First-principles data

Task: estimate the r2SCAN + T-matrix and Boltzmann transport result for an Er-on-C substitution in 4H-SiC (4H, C k site, +3 charge state, off-center Er, resembling a vacancy–interstitial pair, free-carrier scattering neglected, defect concentration 1×10²⁰ cm⁻³) (remark: this method missed its lab check on dopants that give free carriers).
Answer: average phonon-defect relaxation rate 1/τ at 2 THz, mass mismatch only 3.3 ns⁻¹, average phonon-defect relaxation rate 1/τ at 3 THz, mass mismatch only 36 ns⁻¹, average phonon-defect relaxation rate 1/τ at 4 THz, mass mismatch only 480 ns⁻¹, average phonon-defect relaxation rate 1/τ at 6 THz, mass mismatch only 170 ns⁻¹, average phonon-defect relaxation rate 1/τ at 8 THz, mass mismatch only 66 ns⁻¹ and average phonon-defect relaxation rate 1/τ at 12 THz, mass mismatch only 79 ns⁻¹